| Formula | Space group | Theory | Remark | Computed E_onset − E_g [eV] | Photon energy at which the direct absorption coefficient reaches 10 μm⁻¹ [eV] | Direct contribution to the absorption coefficient at 589 nm [per μm] | Limiting efficiency of a 0.5-micrometre-thick solar cell based on the direct absorption spectrum [%] |
|---|---|---|---|---|---|---|---|
| Zn₃As₂ | P4₂/nmc, tetragonal | r²SCAN shifted to the HSE06 gap | - | 0.54 | 1.91 | 24 | 13.3 |
| ZnMoF₆ | R3̄, rhombohedral | r²SCAN+U shifted to the HSE06 gap | - | 2.25 | 5.48 | 0.00 | 2.5 |
| TlNpBr6 | C2/m | r²SCAN+rVV10 shifted to the HSE06 gap | - | 0.46 | 2.37 | 0.52 | 17.9 |
| Ag₈SF₆ | R3̄, rhombohedral | r²SCAN shifted to the HSE06 gap | - | 0.21 | 2.77 | 4.3 | 25.2 |
| GaAl₂As₃ | Cc, monoclinic | r²SCAN shifted to the HSE06 gap | - | 0.32 | 3.10 | 0.00 | 11.9 |
| Cs₂Ag₂PaTe₄ | C2/m, monoclinic | r²SCAN+rVV10 shifted to the HSE06 gap | - | 0.70 | 2.79 | 1.4 | 17.0 |
| Ba₆Te₂Se₃S | C2/m, monoclinic | r²SCAN+rVV10 shifted to the HSE06 gap | - | 0.32 | 3.06 | 0.00 | 7.4 |
| Sc₂Pd₂BiSb | Pm, monoclinic | r²SCAN shifted to the HSE06 gap with spin–orbit coupling | - | 0.63 | 1.19 | 38 | 4.0 |
| GaCrRuO₆ | P4₂nm, tetragonal | r²SCAN+U shifted to the HSE06 gap | - | 0.02 | 1.92 | 54 | 24.7 |
| CmMnAsO | P4/nmm, tetragonal | r²SCAN shifted to the HSE06 gap | - | 0.11 | 2.42 | 6.8 | 28.0 |
| RbTlSe | P3m1, trigonal | r²SCAN+rVV10 shifted to the HSE06 gap | - | 0.13 | 2.71 | 0.00 | 18.4 |
| Ag₄BiF₇ | C2/m, monoclinic | r²SCAN+rVV10 shifted to the HSE06 gap | - | 0.65 | 4.00 | 0.00 | 2.1 |
| RbSrCo₂Br₈ | P1̄, triclinic | r²SCAN+U+rVV10 shifted to the HSE06 gap | - | 0.01 | 1.34 | 5.9 | 30.3 |
| Ag₂TeBr₆ | R3̄, rhombohedral | r²SCAN shifted to the HSE06 gap with spin–orbit coupling | - | 0.12 | 2.73 | 0.00 | 8.6 |
| KZn4As3 | R-3m | r²SCAN shifted to the HSE06 gap | - | 0.83 | 1.90 | 27 | 14.4 |
| HgCdAsBr | Pmma, orthorhombic | r²SCAN+rVV10 shifted to the HSE06 gap | - | 0.33 | 2.85 | 0.020 | 13.3 |
| Tl₃Ho₂PuS₆ | C2/m, monoclinic | r²SCAN+rVV10 shifted to the HSE06 gap | 4f levels left out | 0.39 | 3.79 | 0.00 | 4.7 |
| Tl₃Mn₂PaS₆ | C2/m, monoclinic | r²SCAN shifted to the HSE06 gap | - | 0.10 | 2.18 | 5.3 | 22.2 |
| Tl₂Pb₂O₃ | C2/c, monoclinic | r²SCAN shifted to the HSE06 gap | - | 0.49 | 2.71 | 0.00 | 12.5 |
| Sr₄As₂O | P2₁/m, monoclinic | r²SCAN+rVV10 shifted to the HSE06 gap | - | 0.48 | 1.96 | 12 | 21.2 |
| V₃O₂F₆ | P1̄, triclinic | r²SCAN+U shifted to the HSE06 gap | - | 0.10 | 2.39 | 0.00 | 16.3 |
| NaSr₃Sb₂H | Immm, orthorhombic | r²SCAN+rVV10 shifted to the HSE06 gap | - | 0.12 | 2.44 | 4.4 | 27.1 |
| ZnV₃O(PO₄)₃ | P2₁, monoclinic | r²SCAN+U shifted to the HSE06 gap | - | 0.00 | 2.78 | 0.00 | 15.6 |
| OsClF₃ | P1̄, triclinic | r²SCAN+rVV10 shifted to the HSE06 gap | - | 0.04 | 2.63 | 0.00 | 14.0 |